rev-vdW-DF2 run on O3_ad on the rhodium (211) facet already bearing Cp ligands at a surface density of 1.7 nm⁻², supercell area of 1.78 nm² (remark: an adsorbed state may be short-lived; it may split as it lands; the search may have missed a lower arrangement of the layer) finished: net Bader charge on the adsorbate = -0.82 e, work function change on adsorption = 0.31 eV, highest harmonic wavenumber of the adsorbate = 766 cm-1
rev-vdW-DF2 run on adsorbed CH3CHOH on Mo(110) with preadsorbed (CH3)3CN at 2.9 per nm², supercell area of 1.75 nm² finished: net Bader charge on the adsorbate = -0.55 e, work function change on adsorption = -0.19 eV, highest harmonic wavenumber of the adsorbate = 3504 cm-1